Simulation summary

* RaLa$_{9}$Ge$_{2}$S$_{8}$ (P4/nmm): r²SCAN formation energy -2.13 eV per atom
* silver sulfide (I4$_{1}$32): r2SCAN+rVV10 formation energy -0.10 eV per atom; vs observed: Ag2S (α): formation enthalpy = -32.6 kJ/mol (298.15 K)
* Cs2Hg (P42/mnm): r²SCAN formation energy -0.12 eV per atom
* Sr$_{2}$P$_{2}$Se$_{6}$ (P2$_{1}$/c): HSE06 formation energy -1.09 eV per atom
* PbNd6O4(PO4)4 (P-1): HSE06 formation energy -3.02 eV per atom
* Sm$_{3}$Pd$_{3}$Ga$_{8}$ (Immm): r²SCAN formation energy -0.79 eV per atom
* Sr3YbO4 (Pm-3m): r²SCAN formation energy -2.97 eV per atom
* PbLu6Bi9Te24 (R3m): r2SCAN+rVV10 formation energy -0.73 eV per atom
* CrGeTe3 (R-3): r2SCAN+rVV10 formation energy -0.30 eV per atom
* LaGaSe3 (Pnma): r²SCAN formation energy -1.43 eV per atom
* La$_{4}$Pt$_{6}$O$_{19}$ (P-3m1): r²SCAN formation energy -1.62 eV per atom
* Ba$_{5}$Nb$_{6}$O$_{18}$ (P4/mmm): r²SCAN formation energy -3.12 eV per atom
* C15 TiFe$_{2}$: r²SCAN formation energy -0.22 eV per atom; vs observed: TiFe2 (P63/mmc): formation enthalpy = -87.446 kJ/mol (298 K)
* LaCu$_{15}$CdZn$_{8}$Ge$_{7}$S$_{32}$ (P-4): r²SCAN formation energy -0.62 eV per atom
* strontium pyrotantalate (Cmcm): r2SCAN+rVV10 formation energy -3.38 eV per atom
* ScRh$_{2}$Si$_{2}$ (I4/mmm): r²SCAN formation energy -1.09 eV per atom
* Gd3MgAlSi3O10N2 (I41/a): r²SCAN formation energy -3.03 eV per atom
* Si$_{5}$C$_{4}$ (P-4m2): r²SCAN formation energy -0.17 eV per atom
* CaWN$_{2}$ (P6$_{3}$/mmc): r²SCAN formation energy -1.10 eV per atom
* SrB$_{4}$N$_{5}$H (P2$_{1}$/c): r²SCAN formation energy -1.21 eV per atom
* Mg$_{21}$Ta$_{10}$N$_{30}$ (P-1): r²SCAN formation energy -1.27 eV per atom
* Hf$_{2}$Hg$_{3}$N (P-3m1): r²SCAN formation energy -0.64 eV per atom
* Bi$_{2}$TeS$_{2}$ (P3m1): rev-vdW-DF2 formation energy -0.34 eV per atom
* Zr$_{2}$O$_{2}$N (P-3m1): r²SCAN formation energy -2.79 eV per atom
* HfTiTe (P4/nmm): r2SCAN+D4 formation energy -0.56 eV per atom
* PbScO$_{2}$ (R-3m): r²SCAN formation energy -2.62 eV per atom
* Hf$_{4}$Nb$_{2}$Pt$_{6}$In$_{4}$SnSb (C2): r²SCAN formation energy -0.84 eV per atom
* AlIrTa$_{2}$O$_{8}$ (Cmm2): HSE06 formation energy -2.50 eV per atom
* CoMnO$_{2}$ (R-3m): r2SCAN+U formation energy -1.60 eV per atom
* Nb$_{3}$N$_{2}$ (I4/mmm): r²SCAN formation energy -1.05 eV per atom
* NbNF (P4/mmm): r²SCAN formation energy -2.06 eV per atom
* BaCu2Te2 (Pnma): r2SCAN+rVV10 formation energy -0.87 eV per atom